Calculated properties

- Al (space group Fm-3m): r²SCAN logarithmic moment ω_ln of the Eliashberg function 27 meV, Allen–Dynes root-mean-square phonon frequency ω_2 31 meV, λ⟨ω²⟩ 360 meV², energy below which phonons contribute 50% of the EPC constant λ 30 meV, highest phonon energy ħω_max 43 meV